DFT results

HSE06 on r2SCAN geometries predicts that an O atom (bonded to 1 In and 2 Ga; 2.07 Å from the defect) at an O vacancy holding two H (charge +2; as one H on metal and a hydroxyl; the missing O was bonded to 1 Ga and 3 Zn; nearest metals Zn at 1.8 Å, Zn at 1.9 Å, Zn at 2.7 Å, Ga at 3.1 Å and In at 3.4 Å) in InGaZnO₄ with an amorphous structure (remark: such values missed their lab check; a learned potential made the glass) has a ¹⁷O QCC (C_Q) of 5.41 MHz.